DFT results

bare TiN(100), MoF6 adsorbed on a full inhibitor layer of acetylacetone (enol) (bound by Hacac → C5H7O2* + ½ H2; 3.4 per nm²), 1.78 nm² cell; optB88-vdW//r2SCAN+rVV10 (remark: not checked against measurements; its electronic state is in doubt; the adsorbed precursor is ionized, so this holds only at about one per cell); molecular ΔE_ads (negative for binding): -1.97 eV
pristine Co(0001), tetrakis(dimethylamido)hafnium adsorbed on a full inhibitor layer of butanethiol (bound by BuSH → C4H9S* + ½ H2; 6.1 per nm²), lateral cell area: 1.47 nm²; r2SCAN+rVV10 (remark: not checked against measurements); molecular ΔE_ads (negative for binding): -0.52 eV
pristine W(110), MoCl5 adsorbed on a full inhibitor layer of benzaldehyde (bound by benzaldehyde → C7H5O* + ½ H2; 2.0 per nm²), less one molecule per cell,, lateral cell area: 1.48 nm²; optB88-vdW//r2SCAN+rVV10 (remark: not checked against measurements); molecular ΔE_ads (negative for binding): -6.08 eV
amorphous Al2O3 with 7.2 OH/nm², H2O adsorbed on a full inhibitor layer of butylphosphonic acid (bound by BuPO3H2 + OH* → PC4H10O3* + H2O; 5.4 per nm²), lateral cell area: 1.11 nm²; r2SCAN+rVV10 (remark: this method missed its lab check on layers' densities and losses; one patch of a glass that a learned potential made; the reference surface relaxed to a lower form; the slab has a lower form); molecular ΔE_ads (negative for binding): -0.51 eV
amorphous Si3N4 with 4.3×10¹⁴ cm⁻² NH2 and 4.3×10¹⁴ cm⁻² NH, (1-ethyl-1,4-cyclohexadiene)(ethylbenzene)ruthenium adsorbed on a full inhibitor layer of acetic acid (bound by AcOH + NH2* → C2H3O2* + NH3; 4.3 per nm²), lateral cell area: 1.16 nm²; ωB97M-V//r2SCAN+rVV10 (remark: not checked against measurements; crowded by its periodic images; one patch of a glass that a learned potential made; the slab has a lower form); molecular ΔE_ads (negative for binding): -1.13 eV
pristine Pt(111), Mo(C6H6)2 adsorbed, lateral cell area: 1.07 nm²; rev-vdW-DF2//r2SCAN+rVV10 (remark: this method missed its lab check on desorption; crowded by its periodic images; its electronic state is in doubt; the adsorbed molecule has a nearly broken bond); molecular ΔE_ads (negative for binding): -2.91 eV
pristine Cu(111), N,N-dimethylaniline adsorbed, lateral cell area: 0.88 nm²; RPBE//r2SCAN+rVV10 (remark: not checked against measurements); molecular ΔE_ads (negative for binding): 0.80 eV
bare Mo(110), MoOF4 adsorbed on a full inhibitor layer of butanethiol (bound by BuSH → C4H9S* + ½ H2; 5.9 per nm²), less one molecule per cell,, 1.54 nm² cell; rev-vdW-DF2//r2SCAN+rVV10 (remark: not checked against measurements; it binds more strongly between the inhibitors; the adsorbed precursor is ionized, so this holds only at about one per cell); molecular ΔE_ads (negative for binding): -1.23 eV
amorphous SiO2 with 4.1 OH per nm², bis(ethylcyclopentadienyl)ruthenium adsorbed on a full inhibitor layer of (3-aminopropyl)triethoxysilane (bound by APTES + H* → SiC7H18NO2* + C2H6O; 1.4 per nm²), less one molecule per cell,, 1.45 nm² cell; ωB97M-V//r2SCAN+rVV10 (remark: not checked against measurements; one patch of a glass that a learned potential made; the slab has a lower form); molecular ΔE_ads (negative for binding): -1.30 eV
bare NiSi(010), in the setting Pnma, whose b is the shortest axis, RuO4 adsorbed, 1.13 nm² cell; RPBE//r2SCAN+rVV10 (remark: not checked against measurements; the adsorbed molecule has a nearly broken bond; the slab has a lower form); molecular ΔE_ads (negative for binding): -5.22 eV
Ru(0001) with 1 ML of H in fcc hollow sites, butanethiol adsorbed, lateral cell area: 1.01 nm²; r2SCAN+rVV10 (remark: not checked against measurements); molecular ΔE_ads (negative for binding): -0.65 eV
bare C54 TiSi2(001) surface, tetrakis(dimethylamido)hafnium adsorbed on a full inhibitor layer of aniline (bound by aniline → C6H6N* + H*; 4.5 per nm²), less one molecule per cell,, lateral cell area: 1.57 nm²; optB88-vdW//r2SCAN+rVV10 (remark: not checked against measurements; other bonds change too; the slab has a lower form); molecular ΔE_ads (negative for binding): -1.20 eV
amorphous Ta2O5 with 4.7 OH per nm², dimethylbis(methylcyclopentadienyl)hafnium adsorbed, 1.27 nm² cell; optB88-vdW//r2SCAN+rVV10 (remark: not checked against measurements; one patch of a glass that a learned potential made; the slab has a lower form); molecular ΔE_ads (negative for binding): -1.59 eV
model native oxide of W: a-WO3, 4.1 OH nm⁻², butylphosphonic acid adsorbed, lateral cell area: 1.46 nm²; rev-vdW-DF2//r2SCAN+rVV10 (remark: not checked against measurements; one patch of a glass that a learned potential made); molecular ΔE_ads (negative for binding): -1.57 eV
hydroxylated monoclinic ZrO2(-111), with 4.5 bridging OH per nm², bis(ethylcyclopentadienyl)ruthenium adsorbed on a full inhibitor layer of acetylacetone (enol) (bound by Hacac + OH* → C5H7O2* + H2O; 3.0 per nm²), less one molecule per cell,, 1.33 nm² cell; HSE06-D3(BJ)//r2SCAN+rVV10 (remark: not checked against measurements; the reference layer relaxed to a lower form); molecular ΔE_ads (negative for binding): -1.14 eV
a-TiO2 with chemisorbed Ru(CO)3(tmm·H) (OH: 4.1 nm⁻², bound through O, formed from Ru(tmm)(CO)3 + O-H*), H2 adsorbed, lateral cell area: 1.46 nm²; r2SCAN+rVV10 (remark: not checked against measurements; one patch of a glass that a learned potential made); molecular ΔE_ads (negative for binding): -0.10 eV
amorphous HfO2 with 6.7 OH per nm², H2O adsorbed on a full inhibitor layer of hexanethiol (bound by HexSH + OH* → C6H13S* + H2O; 4.2 per nm²), 1.19 nm² cell; r2SCAN+rVV10 (remark: this method missed its lab check on layers' densities and losses; one patch of a glass that a learned potential made); molecular ΔE_ads (negative for binding): -0.76 eV